DFT results

Pca2_1 Hf₀.₅Zr₀.₅O₂ (101) slab in vacuum (8 cation layers), polar axis [001], Hf planes alternating with Zr planes, NH-for-O substitution at a coverage of 3 per 37 Å² on each surface by r²SCAN+rVV10 (remark: not checked against measurements; it may have no barrier to the lower form; only metastable) -> expansion (+) or contraction (−) of the 1–2 cation layer spacing relative to bulk (numbering starts at the face the polarization points toward) -16.0 %, expansion (+) or contraction (−) of the 2–3 cation layer spacing relative to bulk (numbering starts at the face the polarization points toward) 4.0 %, expansion (+) or contraction (−) of the 3–4 cation layer spacing relative to bulk (numbering starts at the face the polarization points toward) 3.9 %, expansion (+) or contraction (−) of the 4–5 cation layer spacing relative to bulk (numbering starts at the face the polarization points toward) 0.3 %, expansion (+) or contraction (−) of the 5–6 cation layer spacing relative to bulk (numbering starts at the face the polarization points toward) 1.5 %, expansion (+) or contraction (−) of the 6–7 cation layer spacing relative to bulk (numbering starts at the face the polarization points toward) 5.7 %